formula; space group; functional; average DOS within approximately ±0.4 eV of the Fermi level [states/eV per atom]
CsRbAg2Br6; I-4m2; LDA; 0.258